crystal  theory  remark  result
bilayer with ZrSe₂ on top of WS₂  HSE06 with r2SCAN's spin-orbit shift  -  computed Eg(WS₂) 2.04 eV; computed Eg(ZrSe₂) 1.08 eV
Zn₀.₅Cd₀.₅Se/Hg₀.₁₈₇₅Cd₀.₄₃₇₅Mg₀.₃₇₅S, (001) orientation, at the in-plane lattice constant of Zn₀.₇₅Cd₀.₂₅Se  HSE06 with spin–orbit coupling  -  conduction band offset of Hg₀.₁₈₇₅Cd₀.₄₃₇₅Mg₀.₃₇₅S with respect to Zn₀.₅Cd₀.₅Se -0.0847 eV; valence band offset of Zn₀.₅Cd₀.₅Se with respect to Hg₀.₁₈₇₅Cd₀.₄₃₇₅Mg₀.₃₇₅S 0.751 eV; computed Eg(Zn₀.₅Cd₀.₅Se) 1.73 eV; computed Eg(Hg₀.₁₈₇₅Cd₀.₄₃₇₅Mg₀.₃₇₅S) 2.40 eV
hexagonal WS₂(0001) on a rhombohedral KDyS₂(0001) substrate  r2SCAN+rVV10  -  work of separation 0.268 J m⁻²; minimum interfacial distance 3.14 Å; interfacial dipole energy 2.24 eV
fcc Cu(110) on a chalcopyrite AgGaTe₂(110) substrate  r2SCAN+rVV10  this method failed a lab check: work of separation  work of separation 1.75 J m⁻²
hcp Lu(0001) on an antifluorite Na₂O(111) substrate  r2SCAN+rVV10  -  minimum interfacial distance 2.01 Å; interfacial dipole energy 2.97 eV
CsCl-type YbPd(110) on a cubic CdSe(110) substrate  r2SCAN+rVV10  -  minimum interfacial distance 2.54 Å; interfacial dipole energy -1.21 eV
hexagonal LaGa₂(10-12)/orthorhombic GdAlO₃(100)  r2SCAN+rVV10 with HSE06 band edges  this method failed a lab check: a barrier's change between two metals on one substrate; 4f levels left out  electron Schottky barrier 2.31 eV; hole Schottky barrier 4.52 eV
bilayer with PtSe₂ on top of Mo₀.₅W₀.₅Se₂  r2SCAN+rVV10 with HSE06 band edges  this method failed a lab check: barrier for holes  valence band offset of Mo₀.₅W₀.₅Se₂ with respect to PtSe₂ 0.381 eV
In₀.₁₈₇₅Al₀.₃₁₂₅Ga₀.₅N/GaN, (0001) orientation, at the in-plane lattice constant of GaN  HSE06 with spin–orbit coupling  -  conduction band offset of GaN with respect to In₀.₁₈₇₅Al₀.₃₁₂₅Ga₀.₅N 0.142 eV; computed Eg(In₀.₁₈₇₅Al₀.₃₁₂₅Ga₀.₅N) 3.08 eV; computed Eg(GaN) 3.22 eV
fcc Al(110) on an orthorhombic Ti₃B₄(001) substrate  r2SCAN+rVV10  -  work of separation 2.94 J m⁻²; minimum interfacial distance 2.30 Å; contact potential difference 0.313 eV
fcc Pd(111) on a cubic ZrO₂(111) substrate  r2SCAN+rVV10  -  minimum interfacial distance 2.12 Å; interfacial dipole energy 0.261 eV
InOBr on WSe2  HSE06 with r2SCAN's spin-orbit shift  -  computed Eg(WSe₂) 1.72 eV; computed Eg(InOBr) 3.65 eV